DFT results

formula & symmetry & functional & remark & formation enthalpy [eV/atom] \\
\hline
RhCoP & F$\bar{4}$3m, #216 & rev-vdW-DF2 & - & -0.6 \\
AuBiO$_{4}$ & I$\bar{4}$, #82 & HSE & - & -0.2 \\
ScRhCuMg & F$\bar{4}$3m, #216 & LDA & - & -0.5 \\
Zr$_{3}$Al & Pmmn, #59 & GGA-PBEsol & - & -0.3 \\
BaAu2ZnGa & I-4m2 & TM & - & -0.4 \\
Y$_{4}$BiAsO$_{4}$ & Cmmm, #65 & MACE-MPA-0 (machine-learned potential) & - & -2.7 \\
Mo$_{4}$C$_{3}$Si & Pmm2, #25 & HSE & - & 0.1 \\
LaCuO & P4/nmm, #129 & r2SCAN+D4 & - & -1.9 \\
Pt$_{3}$S$_{4}$TeSe & Cm, #8 & r2SCAN+rVV10 & doubtful: it includes the strain energy of another functional's geometry & -0.5 \\
CaPdO3 & P6322 & r2SCAN+D3(BJ) & - & -1.7 \\
LaAuCdSb$_{2}$ & P3m1, #156 & GGA-PBEsol & - & -0.6 \\
AsSbSeTe2 & C2/m & rVV10 & - & -0.1 \\